First-principles data

formula, symmetry, system, functional, remark, result
S site substituted by CO in free-standing 2D 1T-SnS₂, -, -, HSE, "a lower bound, as the guest's own compounds aren't counted; not checked against measurements", "formation energy for q = 0, Sn-rich, with μ_C set by graphite and μ_O by O₂ gas 0.32 eV; formation energy for q = 0, S-rich, with μ_C set by graphite and μ_O by O₂ gas 1.00 eV"
reaction Ru(CO)2* → Ru(CO)* + CO* on Ru/Si-terminated CsCl-type RuSi(110) precovered with 8.2 SiCl per nm², -, 0.97 nm² cell, rev-vdW-DF2, "this method missed its lab check on clean surfaces' barriers; the layer rearranges into a higher form than its reference, and a lower one may exist; the layer rearranges into a lower form than its reference; the layer has a lower arrangement that the search missed; the barrier may be too high, as the path starts above the reactants' lowest state; the surface itself rearranges; the search may have missed a lower arrangement of the layer; the layer is metastable; no saddle was found on the path", energy of the highest point on the proposed reaction path with respect to the isolated adsorbed products 3.50 eV
ordered Hf₀.₅Zr₀.₅O₂, Pc, "(Al_Hf + C_O) complex, polar orthorhombic phase, Hf and Zr in alternate (001) planes, charge 0, spin 1/2, on the O site with 2 Hf and 1 Zr at a mean 2.11 Å, about C1 symmetry, nucleus: Hf with 7 O at 2.09 to 2.28 Å, 3.11 Å from the atom with the most spin", r²SCAN on HSE06 geometries, the isotropic part lacks core polarization, isotropic hyperfine coupling constant of ¹⁷⁷Hf 23.6 MHz; axial part (A∥ − A_iso)/2 of the ¹⁷⁷Hf hyperfine tensor 1.03 MHz
Al(CH₃)₃ adsorbed on Ru(0001) already carrying 11.8 F adatoms per square nanometre, -, 1.02 nm² cell, rev-vdW-DF2, this method missed its lab check on clean surfaces; it may split as it lands, ΔE_ads (negative for stable adsorption) -1.70 eV